At the optB88-vdW//r2SCAN+rVV10 level, the reaction MoCl5 → MoCl4* + Cl* at a full inhibitor layer of trimethylamine (bound by NMe3 → C3H8N* + ½ H2; 3.4 per nm²) on clean W(110) surface (1.48 nm² periodic slab model) (remark: not checked against measurements) shows a transition-state energy (relative to the separated reactants) of -3.25 eV, an activation barrier (from the adsorbed state) of 0.25 eV, a shift of the transition-state energy by the inhibitor (inhibited less uninhibited surface, each at its best site) of 2.74 eV and a reaction energy (from the separated reactants to the adsorbed products) of -3.21 eV. According to r2SCAN+rVV10, the reaction AlMe2(OiPr) → AlMe(OiPr)* + Me* (AlMe2(OiPr) = isopropoxodimethylaluminium) at a full inhibitor layer of bis(dimethylamino)dimethylsilane (bound by SiMe2(NMe2)2 → SiC6H17N2* + ½ H2; 1.9 per nm²), less one molecule per cell, on bare Ru(0001) (1.57 nm² cell) (remark: not checked against measurements; from a constrained structure, not a true saddle) has a transition-state energy (relative to the separated reactants) of -2.34 eV and an activation barrier (from the adsorbed state) of 0.02 eV. According to rev-vdW-DF2//r2SCAN+rVV10, the reaction Ta(NMe2)5 → Ta(NMe2)4* + NMe2* (Ta(NMe2)5 = pentakis(dimethylamido)tantalum) at a full inhibitor layer of butanethiol (bound by BuSH → C4H9S* + ½ H2; 6.1 per nm²), less one molecule per cell, on clean Cu(111) surface (1.48 nm² periodic slab model) (remark: not checked against measurements; a surface atom is drawn up, over an unknown barrier; an unconfirmed saddle) has a transition-state energy (relative to the separated reactants) of 2.33 eV, an activation barrier (from the adsorbed state) of 2.82 eV and a shift of the transition-state energy by the inhibitor (inhibited less uninhibited surface, each at its best site) of 1.97 eV. According to r2SCAN+rVV10, the reaction Hf(NMe2)4 → C8H23HfN4* + H* (by C-H scission, on the surface's metal atoms; Hf(NMe2)4 = tetrakis(dimethylamido)hafnium) at a full inhibitor layer of butylphosphonic acid (bound by BuPO3H2 → PC4H10O3* + ½ H2; 5.6 per nm²) on bare TiN(100) (1.78 nm² cell) (remark: not checked against measurements; a surface atom is drawn up, over an unknown barrier; from a constrained structure, not a true saddle; its electronic state is in doubt) has a transition-state energy (relative to the separated reactants) of 8.81 eV, an activation barrier (from the adsorbed state) of 9.37 eV and a shift of the transition-state energy by the inhibitor (inhibited less uninhibited surface, each at its best site) of 10.88 eV. At the rev-vdW-DF2//r2SCAN+rVV10 level, the reaction Hf(NEtMe)4 → HfC12H32N4(H)* (in which the surface's O-H bond parts, with what it took from the surface in brackets; Hf(NEtMe)4 = tetrakis(ethylmethylamido)hafnium) at a full inhibitor layer of trimethoxy(propyl)silane (bound by Si(nPr)(OMe)3 + H* → SiC5H13O2* + CH4O; 2.5 per nm²) on a-HfO2 (6.7 OH/nm²) (1.19 nm² periodic slab model) (remark: not checked against measurements; an unconfirmed saddle; one patch of a glass that a learned potential made) shows a transition-state energy (relative to the separated reactants) of 1.54 eV, an activation barrier (from the adsorbed state) of 2.23 eV and a shift of the transition-state energy by the inhibitor (inhibited less uninhibited surface, each at its best site) of 2.77 eV. At the optB88-vdW//r2SCAN+rVV10 level, the reaction [C5HF6O2]* + Mo(CO)6 → [C5HF6O2]Mo(CO)5* + CO at a full inhibitor layer of hexafluoroacetylacetone (enol) (bound by Hhfac + NH2* → C5HO2F6* + NH3; 1.7 per nm²), less one molecule per cell, on amorphous Si3N4 surface with 4.3 NH2 nm⁻² and 4.3 NH nm⁻² (1.16 nm² periodic slab model) (remark: not checked against measurements; its edge-sharing tetrahedra may be unusually reactive; one patch of a glass that a learned potential made; the slab has a lower form) shows a transition-state energy (relative to the separated reactants) of 0.60 eV, an activation barrier (from the adsorbed state) of 1.49 eV, a reaction energy (from the separated reactants to the adsorbed products) of 0.11 eV and a reaction energy (from the separated reactants to the separated products) of 0.39 eV. At the r2SCAN on r2SCAN+rVV10 geometries level, the reaction Si-O + H2S → Si-SH + H-O of one molecule with one Si-O bond in non-crystalline SiO2 (site selected as typical, Si–O distance 1.62 Å, first shell of 4 O for the attacked Si and 2 Si for the leaving O, Si–O–Si = 128°) (remark: barely checked against measurements; a learned potential made the glass; probably about 0.2 eV too low, to judge by coupled cluster on molecules) shows a transition-state energy (relative to the free gas and the empty glass) of 2.29 eV and an activation barrier (from the molecule's lowest state beside the bond) of 1.46 eV. At the rev-vdW-DF2//r2SCAN+rVV10 level, the reaction O-H* + Hf(NMe2)4 → O-Hf(NMe2)3* + HNMe2 (Hf(NMe2)4 = tetrakis(dimethylamido)hafnium) at a full inhibitor layer of acetic acid (bound by AcOH + OH* → C2H3O2* + H2O; 5.4 per nm²) on amorphous Al2O3 with 7.2 OH per nm² (1.11 nm² cell) (remark: not checked against measurements; one patch of a glass that a learned potential made; the reference layer relaxed to a lower form; the slab has a lower form) shows a transition-state energy (relative to the separated reactants) of 1.30 eV and an activation barrier (from the adsorbed state) of 2.12 eV. According to rev-vdW-DF2//r2SCAN+rVV10, the reaction Ru(EtCp)2 → Ru(EtCp)* + EtCp* (Ru(EtCp)2 = bis(ethylcyclopentadienyl)ruthenium) at a full inhibitor layer of 3-hexyne (bound by hexyne → C6H9* + ½ H2; 3.3 per nm²) on clean Mo(110) surface (1.54 nm² periodic slab model) (remark: not checked against measurements; from a constrained structure, not a true saddle; the inhibitors move aside, over an unknown barrier) has a transition-state energy (relative to the separated reactants) of 5.68 eV, an activation barrier (from the adsorbed state) of 6.37 eV and a shift of the transition-state energy by the inhibitor (inhibited less uninhibited surface, each at its best site) of 7.84 eV.